First-principles data

Compound, Symmetry, System, Method, Remark, Result
Sc4Sb2AsTe, Cmmm, -, PBEsol, -, incompressibility 76 GPa
Sn6GeSi3, R3m, -, PBEsol, -, unit-cell edge length a 4.315 Å; unit cell dimension c 53.47 Å; density ρ 5.022 g/cm3; ⟨dNN⟩ 2.603 Å
MoAlSb, I4mm, -, HSE06, -, computed bandgap 0.00 eV
InGa3P3Sb, P3m1, +0.8% biaxial strain in the (11-20) plane, PET-OMat-S (machine-learned potential), -, volume 24.7 Å3/atom
SrS2, I4/mcm, -, PET-OMAD-S (machine-learned potential), -, incompressibility 51 GPa
Mg3VO4, Cmmm, -, HSE06, not the ground state, E_f -2.70 eV per atom
ScAuS2, R3m, -, AM05, -, average electron effective mass 0.44 mₑ
SrPbCu4O4, I-4m2, -, r2SCAN+rVV10, doubtful: the cell and its end members may not have kept one structure, ΔE_mix vs. I41/amd SrCu2O2 and I41/amd PbCu2O2 -9.986 meV per atom